Task: estimate the PET-OMat-S (machine-learned potential) result for In₆AsSb₅ in Pmm2, orthorhombic.
Answer: formation energy per atom -0.13 eV/atom

Task: estimate the SCAN+rVV10 result for Hf2S2TeSe in Pmc21 (remark: doubtful: it includes the strain energy of another functional's geometry).
Answer: formation energy per atom -1.48 eV/atom

Task: estimate the DFT-r2SCAN result for IrMn2Al3 in P4/mmm (remark: doubtful: it relaxed to a cell whose proportions differ from the given one's by over 8%).
Answer: formation energy per atom -0.55 eV/atom

Q: What does PET-MAD-S 1.6 (machine-learned potential) give for PbMg₇S₆Se₂ in P3m1, trigonal?
A: The formation energy per atom is -1.45 eV/atom.

Task: estimate the RPA@r²SCAN result for TiCr2B4 in Immm.
Answer: formation energy per atom -0.68 eV/atom

Task: estimate the rVV10 result for ScSbSe₃ in P2₁/m, monoclinic.
Answer: formation energy per atom -0.95 eV/atom

Task: estimate the MS0 result for AuBGeS₄ in I4̄, tetragonal.
Answer: formation energy per atom -0.24 eV/atom

Q: What does PET-OMat-S (machine-learned potential) give for CoRh in P-3m1?
A: The formation energy per atom is 0.04 eV/atom.

Task: estimate the RPA@r²SCAN result for RhNiAl2 in Fm-3m.
Answer: formation energy per atom -0.79 eV/atom

Q: What does PET-MAD-S 1.6 (machine-learned potential) give for MgSnBr6 in P312?
A: The formation energy per atom is -1.15 eV/atom.

Task: estimate the PET-MAD-S 1.6+D3(BJ) (machine-learned potential) result for C₇H₃F₂Sb in P2₁/m, monoclinic.
Answer: formation energy per atom -0.12 eV/atom

Task: estimate the PET-OMat-S (machine-learned potential) result for Sc₃Pt₄Zn₂ in C2/m, monoclinic.
Answer: formation energy per atom -0.98 eV/atom

Q: What does DFT (LDA) give for cubic Pb2ScNbO6 in Fm-3m?
A: The formation energy per atom is -2.61 eV/atom.

Q: What does SCAN+rVV10 give for CaZnSi in P-6m2?
A: The formation energy per atom is -0.46 eV/atom.

Task: estimate the DFT-PBEsol result for CaAgSb in P6̄m2, hexagonal.
Answer: formation energy per atom -0.67 eV/atom

Task: estimate the DFT (LDA) result for Rb2AgRhCl6 in Fm-3m (remark: doubtful: it includes the strain energy of another functional's geometry).
Answer: formation energy per atom -1.44 eV/atom